Computed values

Task: estimate the OFR2 result for orthorhombic RuY₄Se₃ (Cmmm).
Answer: electronic DOS in a window of about ±0.4 eV centered on the Fermi energy 0.535 states/eV per atom

Task: estimate the DFT-r2SCAN result for a neutral N interstitial in W7Mo (R-3m) (32-atom cell).
Answer: electronic DOS in a window of about ±0.4 eV centered on the Fermi energy 0.495 states/eV per atom

Q: What does HSEsol give for a (100)-oriented tetragonal CuYbAs₂ surface (P4/nmm) (d_slab = 3.9 Å)?
A: The work function Φ is 4.83 eV.

Q: What does optB88-vdW give for a neutral missing N atom (V_N) (next to 3 Al and 1 Ga) in triclinic Al₂GaN₂As (P1) (periodic cell with 24 atoms)?
A: The electronic DOS in a window of about ±0.4 eV centered on the Fermi energy is 0.145 states/eV per atom.

Task: estimate the DFT-r2SCAN result for a Zn-for-Cu substitution (Zn_Cu) in hexagonal CuYbSb (P6₃/mmc) (1 out of 8) (remark: doubtful).
Answer: ΔE_sub 0.53 eV

Task: estimate the DFT-HSE06 result for CaSiSeO6 (P312).
Answer: volume 11.0 Å³/atom

Q: What does DFT (LDA) give for rhombohedral PbIn₂CaBr₆ (R3) (remark: doubtful: it includes the strain energy of another functional's geometry)?
A: The enthalpy of formation is -1.32 eV per atom.

Task: estimate the SevenNet-0 (machine-learned potential) result for BaTl2Mo2O8 (R-3m).
Answer: volume 19.4 Å³/atom

Q: What does DFT-PBEsol give for HfNi8 (I4/mmm)?
A: The elastic modulus C13 is 176.8 GPa, the elastic modulus C33 is 289.2 GPa, the elastic modulus C44 is 122.7 GPa, the maximum atom-resolved spin moment is 0.306 μ_B, the Poisson's ratio (Hill) is 0.319 and the aggregate compressional wave velocity V_P is 5.599 km/s.

Q: What does DFT-HSE06 give for a neutral Ti antisite on the Au site (Ti_Au) (next to 8 Au, 2 Ti and 2 Zr) in monoclinic Au₆TiZr (C2/m) (periodic cell with 32 atoms)?
A: The electronic DOS in a window of about ±0.4 eV centered on the Fermi energy is 0.536 states/eV per atom.

Task: estimate the DFT-r2SCAN result for an In-for-Zn substitution (In_Zn) (3-fold site) in monoclinic ZnCdSiO₄ (Cm) (1 out of 4).
Answer: a-axis length 10.57 Å, cell length b 5.672 Å, c 6.743 Å, average nearest-neighbor distance at the 3-coordinate dopant site 2.061 Å and ΔV_atom/V_atom 6.676 %

Task: estimate the HSEsol result for Ni2Sn2Sb (P21/m).
Answer: electronic DOS in a window of about ±0.2 eV centered on the Fermi energy 0.318 states/eV per atom

Task: estimate the r2SCAN-L result for a neutral Ga vacancy in CdGa2SiO6 (P-3m1) (40-atom cell).
Answer: net spin magnetisation per cell 3 μ_B and maximum atom-resolved spin moment 0.657 μ_B

Q: What does HSE12s give for monoclinic Nb₃Ta₂Te₄ (Cm)?
A: The electronic DOS in a window of about ±0.4 eV centered on the Fermi energy is 0.453 states/eV per atom.

Q: What does DFT-r2SCAN give for a (100)-oriented tetragonal CuNb₂ surface (P4/nmm) (d_slab = 8.1 Å)?
A: The work function Φ is 3.58 eV.

Q: What does DFT-HSE06 give for a Pd-for-Al substitution (Pd_Al) in monoclinic AlWO₄ (C2/m) (1 out of 8) (remark: doubtful: it includes the strain energy of another functional's geometry)?
A: The ΔE_sub is 8.13 eV.